## rhombohedral BiBaO3
vdW-DF2 results
remark: doubtful: it includes the strain energy of another functional's geometry
heat of formation: -2.1 eV per atom

## H3Sn2PCO3Cl2 in P-1, As substituting for C, 1 in 4
vdW-DF results
total spin magnetic moment of the cell: 1 Bohr magnetons
maximum site-projected spin moment: 0.209 Bohr magnetons

## Mo3W4 in C2/m, #12, neutral W-site vacancy (next to 3 Mo and 5 W), supercell of 28 atoms, under molybdenum-rich conditions
HSE06 results
remark: doubtful: it includes the strain energy of another functional's geometry
E_f: 4.0 eV

## AlFe3Ge in R-3m, #166
HSE06 results
magnetization M: 1.4 μB/atom

## InTi4C2P in P-6m2, #187, (11-20) surface plane, thickness t = 7.8 Å
PBEsol results
work function φ: 3.7 eV

## perovskite TiYO3, P replacing O (5-fold site), substituted fraction x = 1/24
vdW-DF2 results
total spin magnetic moment of the cell: 7 Bohr magnetons
maximum site-projected spin moment: 0.836 Bohr magnetons

## ZnWO4 in P2/c, Ag substituting for Zn, 1 in 4
HSE06 results
calculated widest gap in the density of states around EF: 1.809 eV
calculated energy separation between the highest filled and lowest empty states: 1.552 eV
total spin magnetic moment of the cell: 1 Bohr magnetons
maximum site-projected spin moment: 0.566 Bohr magnetons

## ScRhIn5 in P4/mmm
r2SCAN results
near-Fermi-level density of states (DOS, window half-width ≈ 0.4 eV): 0.327 states/eV per atom

## IrWZrHf in F-43m, #216
HSE06 results
near-Fermi-level density of states (DOS, window half-width ≈ 0.4 eV): 0.721 states/eV per atom

## AlGa3In4Se8 in P-42m, #111
r²SCAN+rVV10 results
near-Fermi-level density of states (DOS, window half-width ≈ 0.4 eV): 0.102 states/eV per atom

## Ge3SiC in Cm, #8
MACE-MPA-0 (machine-learned potential) results
elastic Debye temperature θD: 353.9 K

## PdLaP in P63/mmc, #194, (11-20) surface plane, thickness t = 6.3 Å
HSE06 results
remark: doubtful: it includes the strain energy of another functional's geometry
γ_surf: 1.3 J/m^2

## GaNi2V in I4/mmm, #139, (100) surface plane, thickness t = 3.9 Å
r2SCAN results
work function φ: 4.8 eV

## Hf3Rh3Ni2B in P-62m, neutral Ni vacancy, 27-atom cell
r2SCAN results
near-Fermi-level density of states (DOS, window half-width ≈ 0.4 eV): 0.444 states/eV per atom

## Na8SbSe7 in P-6m2, #187, small pair separation
HISS results
remark: doubtful
calculated widest gap in the density of states around EF: 0.693 eV

## Ti2Sm2O5S2 in I4/mmm, #139, (101) surface plane, thickness t = 11.2 Å
MACE-MPA-0 (machine-learned potential) results
γ_surf: 0.9 J/m^2

## Zn6Au3Ca2 in P31m, #157, neutral Zn-site vacancy (7-fold site), 33-atom host supercell, chemical potentials taken from the elemental phases
HSE06 results
remark: doubtful: it includes the strain energy of another functional's geometry
E_f: 1.1 eV

## AgBaF6 in R-3m, #166, (11-20) surface plane, thickness t = 3.8 Å
r2SCAN results
calculated electronic band gap: 0.0 eV

## AlZn2NaSeS3 in Cm, #8
optB88-vdW results
average volume per atom: 22 A^3/atom

## AgZr2Se4 in I41/amd, #141, Sb replacing Ag, substituted fraction x = 1/4
GFN1-xTB (tight binding) results
near-Fermi-level density of states (DOS, window half-width ≈ 0.4 eV): 1.958 states/eV per atom

## AlGa3Mg2O8 in R3m, #160, neutral O-site vacancy (next to 1 Al and 3 Ga), cell size N_atoms = 28
HSE06 results
calculated widest gap in the density of states around EF: 2.109 eV
calculated energy separation between the highest filled and lowest empty states: 2.109 eV

## Ti3Ru in P4/mmm, (110) surface, 6.4 Å film
HSE06 results
work function φ: 4.2 eV

## WTaS4 in P-6m2, #187, neutral W-site vacancy, 24-atom host supercell, chemical potentials taken from the elemental phases
PET-OMAD-S (machine-learned potential) results
remark: doubtful: it includes the strain energy of another functional's geometry
E_f: 6.2 eV

## ZrTaW14 in Cmmm, neutral W vacancy (site 3 of 6), 32-atom cell
BEEF-vdW results
near-Fermi-level density of states (DOS, window half-width ≈ 0.4 eV): 0.529 states/eV per atom

## Ti3Zr3GeSi2 in P-62m, #189
PET-MAD-S 1.6 (machine-learned potential) results
average volume per atom: 18 A^3/atom

## CoHf3 in Cmcm, #63
r²SCAN+rVV10 results
near-Fermi-level density of states (DOS, window half-width ≈ 0.4 eV): 1.102 states/eV per atom

## IrSc6As2 in P-62m, #189
PBEsol results
heat of formation: -0.9 eV per atom

## PtRb2H6 in Fm-3m, #225, Sr replacing Rb, substituted fraction x = 1/16
DSH results
total spin magnetic moment of the cell: 1 Bohr magnetons
maximum site-projected spin moment: 0.037 Bohr magnetons

## AlGa4Mn in I4/mcm, #140, neutral H at an interstitial site, cell size N_atoms = 24
HSE06 results
near-Fermi-level density of states (DOS, window half-width ≈ 0.4 eV): 0.281 states/eV per atom
spin polarisation in the vicinity of the Fermi level: -42.07 %
total spin magnetic moment of the cell: 10.78 Bohr magnetons
maximum site-projected spin moment: 3.083 Bohr magnetons

## Co3Ge2 in R-3m, #166, (10-11) surface plane, thickness t = 12.5 Å
r2SCAN results
remark: doubtful
γ_surf: 1.4 J/m^2

## ordered CdS0.25Se0.75 in Amm2, #38, neutral Cd-site vacancy (next to 4 Se), cell size N_atoms = 32
PBEsol results
remark: doubtful
total spin magnetic moment of the cell: 0.421 Bohr magnetons
maximum site-projected spin moment: 0.055 Bohr magnetons

## ordered WSe0.5Te1.5 in Cm, #8, free-standing 2D crystal, 3 ML
rVV10 results
remark: doubtful
valence band maximum below the vacuum level: 4.3 eV